First-principles data

DFT (r2SCAN) predicts that B_{Ge} (site 2 of 2) in Ge2BiSb3Te8 [No. 1] (1/4 substitution) (remark: doubtful: it includes the strain energy of another functional's geometry) has a ΔE_sub of 1.44 eV.
SevenNet-0 (machine-learned potential) predicts that La_{Ba} (13-fold site) in Ba5Si3 [No. 130] (1/20 substitution) has a ΔE_sub of -0.03 eV.